DFT results

crystal & space group & case & theory & remark & net spin on the atom (in its Voronoi cell) [electrons] \\
\hline
4H-SiC & - & defect pair of Ge incorporated on the Si sublattice and a H interstitial, 4H polytype, charge 0, spin 1/2, on the quasi-cubic site of Si, about Cs symmetry, nucleus: C with 4 Si at 1.88 to 1.90 Å, 2.3 Å from the atom with the most spin & r2SCAN on HSE06 geometries & this charge is never the stable one & 0.043 \\
baddeleyite-type HfO2 & - & Au incorporated on the Hf sublattice, charge +2, spin 1/2, about C1 symmetry, nucleus: Au with 6 O at 1.96 to 2.07 Å, part of the defect, 2.86 Å from the atom with the most spin & DD-PBE0 on HSE06 geometries & - & -0.002 \\
diamond cubic Si & Fd-3m & Al on Si's site next to interstitial Fe, charge +1, spin 2, about Cs symmetry, nucleus: Si with 4 Si at 2.34 to 2.41 Å and 1 Fe at 2.47 Å, 2.47 Å from the atom with the most spin, mean of 2 alike & r2SCAN on HSE06 geometries & - & 0.052 \\
beta-Si3N4 & P63/m & Al on Si's site next to a vacancy of N, charge -1, spin 1/2, on the N site with 3 Si at a mean 1.73 Å, about Cs symmetry, nucleus: Si with 3 N at 1.75 to 1.76 Å, 3.02 Å from the atom with the most spin & r2SCAN on HSE06 geometries & - & 0.263 \\
alpha-quartz SiO2 & - & defect pair of C incorporated on the Si sublattice and Sn incorporated on the Si sublattice, charge +1, spin 1/2, about C1 symmetry, nucleus: Si with 4 O at 1.61 to 1.62 Å, 4.22 Å from the atom with the most spin & r2SCAN on HSE06 geometries & - & 0.000 \\